DFT results

compound; space group; system; functional; remark; result
rhombohedral SnGe4Si9; R3m; -; OFR2; -; DOS near E_F (about ±0.4 eV) 0.076 states/eV per atom
KTaN2; I-42d; (110) surface, 6.1 Å film; hybrid DFT (HSE06); -; E_vac − E_CBM 2.29 eV
trigonal InGa2N2As; P3m1; Pb(In) center (site 2 of 2), 1 in 8; optB88-vdW; doubtful: it includes the strain energy of another functional's geometry; ΔE_sub 1.70 eV
ZrTiMo2Si4; Pmm2; Hf substituting for Zr, 1 in 4; DFT-PBEsol; -; DOS near E_F (about ±0.4 eV) 0.623 states/eV per atom
trigonal InGaAl2N4; P3m1; V(N)⁰ center (site 5 of 8), 48-atom cell, from the pure elements; DFT (r2SCAN); -; formation energy E_f 5.63 eV
RhCo; P4mm; (110) surface, 5.5 Å film; DFT-PBEsol; -; work function 5.01 eV
monoclinic Mo4S5SeTe2; Pm; Li(i)⁰ center, 24-atom cell, from the pure elements; MACE-MPA-0+D3(BJ) (machine-learned potential); -; formation energy E_f -1.46 eV
tetragonal Ag4Zn5; I4/mmm; -; DFT-PBEsol; -; V/N 15.1 Å3/atom
ScCoC2; P4/nmm; (100) surface, 5.0 Å film; hybrid DFT (HSE06); -; DOS near E_F (about ±0.2 eV) 0.334 states/eV per atom
orthorhombic PtSi2; Pnnm; (100) face, 11.3 Å film; hybrid DFT (HSE06); -; DOS near E_F (about ±0.2 eV) 0.348 states/eV per atom
HfZrS2Te2; -; free-standing 2D crystal; HISS; -; E_vac − E_CBM 4.84 eV
hexagonal Sc6Sn2Si; P-62m; (10-10) face, 19.9 Å film; r2SCAN+SOC; doubtful: it includes the strain energy of another functional's geometry; E_surf 1.37 J m-2
tetragonal Fe4Zn3; I4/mmm; -; hybrid DFT (HSE06); doubtful: it includes the strain energy of another functional's geometry; heat of formation 0.13 eV/atom
trigonal HfPd3Te7Se; P3m1; Br(Te) center (site 2 of 7), 1 in 21; optB88-vdW; -; DOS near E_F (about ±0.4 eV) 0.429 states/eV per atom
orthorhombic Bi3SbSeTe5; Imm2; -; OFR2; -; theoretical energy gap 0.00 eV
monoclinic ordered GaTe0.25Se0.75; P2_1/m; -; HSE06+D3(BJ); -; "theoretical largest spacing between adjacent energy levels near the Fermi level 1.597 eV; theoretical occupied-unoccupied gap 1.597 eV"